cubic Zn8AuAg7 in #221 by PBEsol (remark: doubtful: it includes the strain energy of another functional's geometry) → energy of mixing ΔE_mix (reference states: AgZn and AuZn, both in space group Pm-3m) -4.014 meV/atom